compound & space group & theory & average Bader charge of Li [e] & average Bader charge of B [e] & average Bader charge of C [e] \\
\hline
LiB$_6$C & Amm2 & r2SCAN meta-GGA & 0.87 & 0.09 & -1.39 \\